Calculated properties

B_Ge substitutional defect at the interface between Al(001) and Ge(001), at a coverage of 1.55 × 10¹⁴ atoms cm⁻²
functional: r²SCAN
remark: the Fermi level reaches a band edge; an idealized interface; this method failed its lab check
n-type SBH: 0.36 eV
Schottky barrier height for holes: -0.01 eV

CaF₂(111) on a LiF(100) substrate
functional: r²SCAN+rVV10
separation work: 0.35 J/m2
minimum interfacial distance: 1.95 Å
potential step due to the interface dipole: 0.17 eV

Hf on an a-HfSiO₄ substrate
functional: r²SCAN
remark: a learned potential made the glass; this method failed a lab check: effective work function on HfO₂
effective workfunction Φ_eff: 3.841 eV

N_Si substitutional impurity at the CoSi₂(001)∥Si(001) interface, sevenfold-coordinated variant, at a coverage of 1.69 × 10¹⁴ atoms cm⁻²
functional: HSE
remark: another sort of site lies lower; a lone dopant may differ; an idealized interface; the same calculation in r2SCAN failed its lab check
ΔφBn, doped minus clean interface: -0.06 eV

Al- or Ga-site Sn at the Al₀.₅Ga₀.₅As-on-GaAs(001) interface, at a coverage of 1.56 × 10¹⁴ atoms cm⁻²
functional: r²SCAN
energy at the Ga site in bulk GaAs relative to the main interface site: 0.06 eV
relative energy when substituting for Ga in the 8th GaAs atomic layer (main interface site = 0): 0.06 eV
energy of the Ga-site substitutional defect in the fourth atomic layer on the GaAs side, relative to the primary interface site: 0.06 eV
energy for Ga-site substitution in the second GaAs atomic layer with respect to the main interfacial site: 0.04 eV
energy difference ΔE for Al-site substitution in the first Al₀.₅Ga₀.₅As atomic layer, measured from the main interface site: 0.06 eV
energy difference ΔE for Ga-site substitution in the first Al₀.₅Ga₀.₅As atomic layer, measured from the main interface site: 0.00 eV

Ru₂Si(100) on a rhombohedral BaTiO₃(112̄0) substrate
functional: r²SCAN+rVV10
remark: this method failed a lab check: work of separation
separation work: 1.66 J/m2

monoclinic Al₂O₃(100) on a PbZrO₃(001) substrate
functional: r²SCAN+rVV10
separation work: 1.90 J/m2
minimum interfacial distance: 1.87 Å
potential step due to the interface dipole: 1.27 eV

a-Sc₀.₆Zr₀.₄O₁.₄₆N₀.₁₆/GaN insulator-semiconductor interface
functional: r²SCAN with hybrid band edges
remark: a learned potential made the glass; this method failed a lab check: barrier for electrons
conduction band discontinuity (Sc₀.₆Zr₀.₄O₁.₄₆N₀.₁₆ relative to GaN): 1.455 eV

hexagonal La(0001) on a ZnGeAs₂(101) substrate
functional: r²SCAN+rVV10
minimum interfacial distance: 2.82 Å
potential step due to the interface dipole: -1.20 eV

bilayer CsHg5Cl11
functional: r²SCAN+rVV10
interfacial work of separation: 0.369 J/m2
shear stiffness: 17.2 GPa/nm
vdW gap between facing atomic planes: 0.791 Å

a-Zr₀.₈Ca₀.₂O₁.₈/GaN insulator-semiconductor interface
functional: r²SCAN
remark: a learned potential made the glass
dielectric layer mass density: 4.747 g cm⁻³
optical dielectric constant of the insulator: 4.110

a-Ta₀.₈Ca₀.₂O₂.₂/GaN insulator-semiconductor interface
functional: r²SCAN with hybrid band edges
remark: a learned potential made the glass; this method failed a lab check: barrier for electrons
conduction band discontinuity (Ta₀.₈Ca₀.₂O₂.₂ relative to GaN): 1.271 eV